Computed values

formula & symmetry & system & functional & N(E) within ~0.4 eV of E$_{F}$ [states/eV per atom] \\
\hline
ordered Mg$_{0.625}$Zn$_{0.375}$ & P6$_{3}$/mcm, No. 193 & neutral H interstitial, 32-atom supercell & DFT-HSE06 & 0.281 \\